Simulation summary

With r²SCAN, we obtain for Ni₂CoTi₆ (Amm2, #38) a states at the Fermi level per eV per atom of its element (Ti 3d) of 0.68, a states at the Fermi level per eV per atom of its element (Co 3d) of 0.35 and a states at the Fermi level per eV per atom of its element (Ni 3d) of 0.20.
Calculations on PtNiBa₂O₆ (Fm-3m, #225) with r2SCAN+U yield an interband ε2 (0.5 eV) of 3.0, an interband ε2 (0.75 eV) of 2.9, an interband ε2 (1 eV) of 8.7, an interband ε2 (1.25 eV) of 8.4, an interband ε2 (1.5 eV) of 7.1 and an interband ε2 (2 eV) of 2.1.
With r²SCAN, we obtain for Mg8IrGa2 (C2/m) a permittivity at 633 nm (ε1) of -9.8 and a permittivity at 633 nm (ε2) of 29.
Calculations on Sn₂Mg₂LaCa (P-3m1, #164) with r²SCAN yield a formation energy of -0.64 eV/atom.
Calculations on InAg₅Sr (I-4m2, #119) with r²SCAN yield a quadrupole coupling size (In) of 43.8 MHz and a highest NQR line (In) of 7.31 MHz.
Calculations on TiMn₂LiO₆ (P1, #1) with r2SCAN+U shifted to the HSE06 gap yield a refractive index at 589 nm (at 47° from a) of 2.68, a refractive index at 589 nm (at 46° from a) of 2.73 and a refractive index at 589 nm (at 15° from b) of 2.89.
Calculations on TlCr2OsO8 (Cmmm) with r2SCAN+U yield an electrons per atom (filled shells, Os 5d) of 5.0, a band centre from the Fermi level (filled shells, Os 5d) of -5.63 eV, an electrons per atom (filled shells, O 2p) of 4.9 and a band centre from the Fermi level (filled shells, O 2p) of -3.94 eV.
With r²SCAN, we obtain for Sn₆Rh₆Ca (Immm, #71) a unscreened plasma energy of free electrons of 4.06 eV, a least unscreened plasma energy over polarisations of 1.90 eV, a lowest plasmon of 15.44 eV, a sunlight absorbed by an opaque piece of 44 %, a daylight through a 10 nm film of 29 % and a width of hyperbolic range of 0.69 eV.
With r2SCAN+U, we obtain for NiKCs₂F₆ (I4/mmm, #139) an energy above hull of 0.0 meV/atom and a density of 4.47 g/cm³.
Calculations on Au₆Ca₅Sr (Cmmm, #65) with r²SCAN yield a bulk modulus of 53 GPa.
With r2SCAN+rVV10, we obtain for PdHg₂Rb₂Cl₈ (C2/m, #12) a computed band gap of 1.96 eV.
Calculations on HfLiKF₆ (P-31c, #163) with r²SCAN yield a distance to the next valence band of 0.00 eV.
With r²SCAN, we obtain for Rb₂BO₃H (Pnma, #62) a nearest neighbours (H–O) of 1.00 Å, a nearest neighbours (B–O) of 1.35 Å and a nearest neighbours (Rb–O) of 2.72 Å.
Calculations on GdNa₃I₃Br₃ (R3, #146) with r2SCAN+rVV10 yield an electron density of states mass of 31 m_e, an effective density of conduction states at 300 K of 4.4e+21 per cm³, a distance to the next conduction band of its spin of 0.03 eV, a distance to the conduction bottom of the other spin of 1.03 eV, a hole mass of 2.2 m_e and a hole density of states mass of 3.1 m_e.
With r2SCAN+U+rVV10, we obtain for V6O5F19 (P1) a magnetic moment of 0.00 μB/atom.
With HSE, we obtain for UYS₄ (C2/m, #12) a computed least direct gap of 2.37 eV.
With HSE, we obtain for Mn₃MgO₇ (R-3, #148) a computed least direct gap of 3.76 eV.
With r²SCAN, we obtain for RuYSb (Pnma, #62) a mean Bader charge (Y) of 1.64 e, a mean Bader charge (Ru) of -1.01 e and a mean Bader charge (Sb) of -0.63 e.
With r²SCAN, we obtain for Mg₂Y₆ON (Fm-3m, #225) a volume of 22.9 Å³/atom.
With r²SCAN, we obtain for ScPd2In4 (P4/mmm) a field gradient Vzz (Sc) of 0.46 ×10²¹ V/m², a field gradient's asymmetry (Sc) of 0.00, a quadrupole coupling size (Sc) of 2.45 MHz, a highest NQR line (Sc) of 0.526 MHz, a field gradient Vzz (In) of 11.8 ×10²¹ V/m² and a field gradient's asymmetry (In) of 0.45.
Calculations on Zr₂HfSi₂ (P4/mbm, #127) with r²SCAN yield a unscreened plasma energy of free electrons of 3.37 eV, a least unscreened plasma energy over polarisations of 3.13 eV, a lowest plasmon of 17.80 eV, a sunlight absorbed by an opaque piece of 48 %, a daylight through a 10 nm film of 26 % and a width of hyperbolic range of 0.00 eV.
With r²SCAN, we obtain for BaNp(PO4)2 (C2/c) a hole mass (along b) of 12 m_e.
With r²SCAN, we obtain for In₅Pd₁₁ (P2/m, #10) a resistivity times mean free path along worst axis of 25.0 ×10⁻¹⁶ Ω m².
Calculations on CaAcSnN3 (Pmmn) with r²SCAN yield a volume of 16.6 Å³/atom.
Calculations on C15 Pd₂Eu with r2SCAN+U yield a mean spins with what they induce (Eu) of 7.08 μB.
With r²SCAN, we obtain for Rh₇W (Fm-3m, #225) (remark: metallic, and in good metals electrons carry most of the heat) an electronic thermal conductivity by Wiedemann Franz at 300 K of 86 W/(m K), a bulk over shear modulus of 1.72, a longitudinal sound speed of 6.23 km/s, a transverse sound speed of 3.56 km/s, a mean sound speed of 3.96 km/s, a Debye temperature of 490 K and a minimum lattice thermal conductivity of 1.3 W/(m K).
Calculations on PtLa₂LiO₆ (P2₁/c, #14) with r²SCAN yield a volume of 12.4 Å³/atom.
Calculations on Ca4CuIn (C2/c) with r²SCAN yield a field gradient Vzz (Cu) of 2.81 ×10²¹ V/m², a field gradient's asymmetry (Cu) of 0.01, a quadrupole coupling size (Cu) of 15.0 MHz, a highest NQR line (Cu) of 7.48 MHz, a field gradient Vzz (In) of -7.40 ×10²¹ V/m² and a field gradient's asymmetry (In) of 0.64.
With HSE, we obtain for PdNb4S8 (P63/mmc) a computed band gap of 0.00 eV.
With r²SCAN, we obtain for SrPdAu2Ge (Imm2) a states at the Fermi level of 0.40 per eV per atom.
Calculations on PtPd₅Y₄ (C2/m, #12) with r²SCAN yield a mean Bader basin volume (Y) of 15.2 Å³, a mean Bader basin volume (Pd) of 23.8 Å³ and a mean Bader basin volume (Pt) of 23.9 Å³.
With r2SCAN+rVV10, we obtain for AuI₇ (P-1, #2) an electrons per atom (filled shells, Au 5d) of 9.4, a band centre from the valence band top (filled shells, Au 5d) of -4.41 eV, an electrons per atom (filled shells, I 5p) of 5.1 and a band centre from the valence band top (filled shells, I 5p) of -2.07 eV.